Calculated properties

According to DFT-PBE, Ta₄Nb₂CN₂ (P1, triclinic) (remark: doubtful: it includes the strain energy of another functional's geometry) has an E_mix (ref. Ta₄Nb₂N₃ and Ta₄Nb₂C₃, both Cm) of -27.10 meV atom⁻¹.